DFT results

| Crystal | Space group | Method | Elastic stiffness constant C44 [GPa] | Poisson's ratio νH in the Hill approximation | Longitudinal sound velocity vl (polycrystalline) [km s⁻¹] | Transverse wave speed cT in a polycrystalline solid [km s⁻¹] | Elastic Debye temperature θD [K] |
|---|---|---|---|---|---|---|---|
| Zn₃AgCa₂ | R3̄m | MACE-MPA-0 (machine-learned potential) | 22.20 | 0.291 | 3.846 | 2.087 | 251.5 |
| PbIrF6 | R-3 | SevenNet-l3i5 (machine-learned potential) | 13.55 | 0.221 | 2.056 | 1.230 | 153.6 |